Computed values

Crystal & Space group & System & experiment & Theory & Remark & E_vac − E_CBM [eV] \\
\hline
chalcopyrite AgInSe2(110) & - & 6.4 Å thin film & - & DFT (r2SCAN) & - & 4.15 \\
HfZrTi2O8(100) & Imm2 & 10.1 Å thin film & - & DFT (r2SCAN) & - & 5.30 \\
SnSiO4(010) & Cmmm & 9.7 Å thin film & - & PBE+D3(BJ) & - & 5.57 \\
InGaN2 & - & (010) film, ca. 12 Å thick, in the ordered crystal's own setting, outermost In sites occupied by Sc & - & rSCAN & - & 2.39 \\
Li2ClBr(110) & P4/mmm & 10.7 Å thin film & - & DFT-PBE & - & 1.57 \\
beta-GaSe & P63/mmc & sheet, 1 layer & GaSe (phase not stated): electron affinity = 3.35 eV & PBE+D3(BJ) & - & 3.79 \\
CaZn2Sb2(11-20) & P-3m1 & 4.4 Å thin film & - & DFT-PBE & - & 3.28 \\
Pt3SSe5 & Cm & sheet, 2-layer slab & - & r2SCAN+rVV10 & doubtful & 4.57 \\